Simulation summary

HSE06 gives a Si dangling bond backed by two C and one N near the nitrided SiO₂/4H-SiC(112̄0) interface (0.7 Å into the 4H-SiC from interface 1) (remark: one site in one model; this method failed its lab check) an E_vert(0 → -1) − EV in 4H-SiC of 3.53 eV, an ionic relaxation energy in charge state -1 after a vertical transition from charge state 0 of 0.77 eV, an E_vert(-1 → 0) − EV in 4H-SiC of 1.82 eV, an ionic relaxation energy in charge state 0 after a vertical transition from charge state -1 of 0.95 eV and a total mass-weighted displacement, 0/-1 of 1.7 amu^½ Å.